We ran B3LYP-D4/C-PCM with no outer waters on the [La(OH)(H2O)7]²⁺ complex in water (dodecahedral ligand environment, total spin 0) and found that its La–O_OH distance is 2.349 Å, its shortest La–O(aqua) bond length is 2.648 Å and its largest La–O_w bond distance is 2.713 Å.
When Co3 cluster adsorbed on clean TaC(100) (most stable isomer lying flat on the surface) is calculated with r2SCAN+rVV10 (remark: its magnetic state differs between methods), the minimum Co–Co distance within the cluster is 2.35 Å, the d_min to surface C is 1.82 Å, the Q_Bader of the cluster is 0.01 e, the m_s of the cluster (Hirshfeld, net) is 5.6 μ_B and the energy to detach the cluster from the support with its shape held frozen (positive if bound) is 7.54 eV.
We ran r2SCAN molecular dynamics on the recoil ejection of SiH from the surface of hydrogen-modified silicon (100) (starting surface: clean, p(2×2) asymmetric dimers, amount added: 5.1 atoms/nm²) (SiH group with 3 Si–Si bonds to the solid and its Si at 1.39 Å below the outermost atom, launched as a whole with 9.696 eV along the outward normal, 1.18 nm² surface cell, T = 0 K, single trajectory) and found that its net restoring force F acting on the recoiling SiH at 75.12 fs is 0.43 eV/Å, its net restoring force F acting on the recoiling SiH at 93.74 fs is 0.65 eV/Å and its net restoring force F acting on the recoiling SiH at 115.68 fs is 0.44 eV/Å.
We ran rev-vdW-DF2 on an adlayer of acac on Al/Rh-terminated RhAl(110) (1.77 nm² cell, acac: acetylacetonate) (remark: not checked against measurements) and found that its ΔE_f per adsorbate at θ = 4.0 nm⁻² (ref. CH4(g), H2O(g), H2(g)) is 4.52 eV and its ΔE_f per adsorbate at θ = 4.5 nm⁻² (ref. CH4(g), H2O(g), H2(g)) is 4.62 eV.
We ran r2SCAN ΔSCF on r2SCAN+rVV10 geometries on an Al atom (bonded to 2 O and 2 C; one of 2 alike) of gaseous isopropoxodimethylaluminium dimer ([AlMe2(OiPr)]2) (isolated, in vacuum) (remark: its lab check passed, but lacked some of these elements; its calibration, in a metal, may not carry over) and found that its binding energy E_b of the aluminum 2p3/2 level with respect to the vacuum level on a scale anchored to one measured peak is 78.83 eV.
We ran transition-state theory on r2SCAN+rVV10 on the reaction O-H* + HfI4 → O-HfI3* + HI at a full inhibitor layer of butylphosphonic acid (bound by BuPO3H2 + OH* → PC4H10O3* + H2O; 3.4 per nm²), less one molecule per cell, on amorphous SiO2 with 4.1 OH per nm² (1.45 nm² cell, gas at 10 Pa) (remark: not checked against measurements; an unconfirmed saddle; one patch of a glass that a learned potential made; the slab has a lower form; with estimated vibrations) and found that its log10(A / s⁻¹) for the reaction from the adsorbed state at 250 °C is 13.1 and its log10 of the first-order rate constant for reaction of the adsorbed species, in s⁻¹, at 250 °C is -1.3.
When a free-standing 0.81 nm diameter [010] nanowire of TiSi2 in Fddd (with a the shortest axis and c the longest, 30 atoms per repeat, as Ti10Si20) is calculated with PBEsol on rescaled r2SCAN geometries (remark: not checked against measurements; partly reconstructed from the ideal cut), the excess energy with respect to bulk at 0 K is 0.907 eV atom⁻¹ and the excess energy normalized by the nominal surface area at 0 K is 2.11 J m-2.
We ran LC-ωPBE-D3(BJ)/SMD//B3LYP-D4 on the aqueous cleavage of the Si-Si bond of SiH2(OH)-SiF3 (a cluster model of silicon) by F⁻ (3 further explicit waters, etchant at 1 mol/L, associative path) (remark: this method missed its lab check; no saddle was found, so a constrained structure stands in for it; in ωB97M-V/SMD it lies below a neighboring minimum, so is no barrier from that side) and found that its ΔG(TS3, Si–O formation) vs. separated reactants at 25 °C is 28.1 kJ mol⁻¹.
When dimethylbis(methylcyclopentadienyl)hafnium adsorbed on a full inhibitor layer of aniline (bound by aniline + OH* → C6H6N* + H2O; 4.2 per nm²) on amorphous HfO2 film surface with an areal OH density of 6.7/nm² (A = 1.19 nm², P = 10 Pa) is calculated with transition-state theory on rev-vdW-DF2//r2SCAN+rVV10 (remark: not checked against measurements; crowded by its periodic images; one patch of a glass that a learned potential made; with estimated vibrations), the lg θ_eq for molecular adsorption at 250 °C, with no reactions considered is -9.2.
When the aqueous oxidation of the Si-Ge bond of SiH2(GeH3)-GeH3 (a cluster model of SiGe) by peracetic acid (3 further explicit waters, etchant at 1 mol/L, one-step oxidation) is calculated with r2SCAN-D4/SMD//B3LYP-D4 (remark: this method missed its lab check), the ΔG of the reactant complex vs. separated reactants (25 °C) is 23.4 kJ mol⁻¹, the Gibbs energy of the transition state relative to the separated reactants (Si-O forms, Ge-O forms, Si-Ge breaks, O-O breaks and H transfer, 25 °C) is 76.8 kJ/mol and the ΔG(separated reactants → product complex) at 25 °C is -388.0 kJ mol⁻¹.
We ran harmonic transition-state theory on optB88-vdW//rev-vdW-DF2 on the reaction Ni(Me-amd)2* + H* → Ni(Me-amd)* + HMe-amd* on Ni/Si-terminated NiSi(111) (HMe-amd: N,N'-dimethylacetamidine, Me-amd: N,N'-dimethylacetamidinate) (remark: the same calculation in rev-vdW-DF2 missed its lab check on barriers) and found that its common logarithm of the rate constant of the forward reaction in s⁻¹ per site, at 200 °C and unit coverages is -3.8, its common logarithm of the rate constant of the forward reaction in s⁻¹ per site, at 300 °C and unit coverages is -0.6, its common logarithm of the rate constant of the forward reaction in s⁻¹ per site, at 400 °C and unit coverages is 1.6 and its log10 of the reverse rate coefficient in s⁻¹ per surface site at 300 °C, for unit coverages of the reacting species is -6.5.
When rock salt AlN (at zero stress) is calculated with DFT-LDA, the a-axis lattice constant is 4.011 Å.
When sodium- and yttrium-codoped wurtzite ZnO, with 8.33% and 8.33% of cation sites occupied, respectively (σ = 0, single SQS configuration, Zn40Na4Y4O48) is calculated with GGA-PBEsol (remark: not checked against measurements), the piezoelectrically stiffened longitudinal sound velocity along the c axis is 5.73 km/s.
When a metal with a share of the trapped electrons at an O vacancy (charge 0) in amorphous In-Ga-Zn oxide (In:Ga:Zn = 5:1:3) is calculated with LAK on r2SCAN geometries (remark: such values missed their lab check, which had only other elements; a learned potential made the glass; some sites may ionize in a larger cell; some sites aren't minima in HSE06), the mean absolute ¹¹⁵In NQCC (C_Q) for 16 sites occupied by In is 218 MHz, the minimum magnitude of the ¹¹⁵In quadrupolar coupling constant C_Q over 16 In sites is 92 MHz, the upper end of the range of ¹¹⁵In C_Q magnitudes at 16 indium sites is 387 MHz, the 1σ spread in the magnitude of C_Q(¹¹⁵In) across 16 In sites is 81 MHz, the mean abs(C_Q) of ¹¹⁵In bonded to 3 O (4 sites) is 268 MHz and the mean abs(C_Q) of ¹¹⁵In bonded to 4 O (6 sites) is 224 MHz.
When the reaction Mo(CH2CHCH2)2* → Mo(CH2CHCH2)* + CH2CHCH2* on Mo(110) is calculated with RPBE//rev-vdW-DF2 (remark: this method puts whole depositions too far uphill), the reaction energy with each species adsorbed separately is 0.18 eV.
We ran rev-vdW-DF2 on a single Fe adatom on graphene (remark: the same calculation in r2SCAN+rVV10 missed its lab check on metal adatoms; functionals disagree on its spin) and found that its energy of adsorption from the free atom (negative for stable adsorption) is -0.865 eV.